La2Zn3Ge [Fmmm]; DFT-r2SCAN; μ_0M_s 0.071 T; spin polarisation at the Fermi level 34 %
Ba5In2Sb [I4/mcm]; DFT-r2SCAN; μ_0M_s 0.072 T; spin polarisation at the Fermi level 14 %
Sc4Ni2RuIn [R-3m]; DFT-r2SCAN; μ_0M_s 0.066 T; spin polarisation at the Fermi level -3 %
Ti5Ru [P63/mmc]; DFT-r2SCAN; μ_0M_s 0.18 T; spin polarisation at the Fermi level -17 %
Cu3Mo4O12 [R-3]; r2SCAN+U; μ_0M_s 0.17 T
Cu2F3 [C2/c]; DFT-r2SCAN; μ_0M_s 0.20 T; spin polarisation at the Fermi level -100 %
Li4V3(CO3)6 [P-1]; r2SCAN+U; μ_0M_s 0.27 T; spin polarisation at the Fermi level 100 %
Nb4MoRu3 [Pmmm]; DFT-r2SCAN; μ_0M_s 0.021 T; spin polarisation at the Fermi level 10 %
EuSn2I6 [R-3m]; r2SCAN+rVV10; μ_0M_s 0.22 T
Ni2IrSi [P4/mmm]; DFT-r2SCAN; μ_0M_s 0.20 T; spin polarisation at the Fermi level -2 %
Cs4Pu3O10 [Amm2]; DFT-r2SCAN; μ_0M_s 0.30 T
NaVCl4 [C2/c]; r2SCAN+U+rVV10; μ_0M_s 0.16 T
Y8Mg2In [C2/m]; DFT-r2SCAN; μ_0M_s 0.011 T; spin polarisation at the Fermi level 11 %
C10H22CoN4O16P4 [P-1]; r2SCAN+U+rVV10; μ_0M_s 0.068 T
PaCoPN [P4/nmm]; DFT-r2SCAN; μ_0M_s 0.13 T; spin polarisation at the Fermi level -8 %
Li4MnV3O8 [C2/m]; r2SCAN+U; μ_0M_s 0.16 T
Y5Ga2Sb2 [Cmce]; r2SCAN+rVV10; μ_0M_s 0.047 T; spin polarisation at the Fermi level 76 %
W2MoCr [P4/mmm]; DFT-r2SCAN; μ_0M_s 0.018 T; spin polarisation at the Fermi level -12 %
TiTaFeRu [P4mm]; DFT-r2SCAN; μ_0M_s 0.18 T; spin polarisation at the Fermi level 50 %
Ce3AgGeS7 [P63]; DFT-r2SCAN; μ_0M_s 0.13 T
La5Ge2Si [I4/mcm]; DFT-r2SCAN; μ_0M_s 0.037 T; spin polarisation at the Fermi level 32 %
Ni3AgN [Pm-3m]; DFT-r2SCAN; μ_0M_s 0.26 T; spin polarisation at the Fermi level -54 %
Ta6MnFe5 [Immm]; DFT-r2SCAN; μ_0M_s 0.33 T; spin polarisation at the Fermi level 67 %
RbSrMoF6 [Imma]; r2SCAN+U; μ_0M_s 0.22 T